Within DFT (r2SCAN), CsPF6 (space group R-3m) is found to have an in-plane (ab) hole effective mass of 14 m₀ and a hole effective mass along c of 8.8 m₀. CePt2Sn (space group P6_3/mmc) was studied in DFT (r2SCAN), where its magnetization M equals 0.00 μB/atom.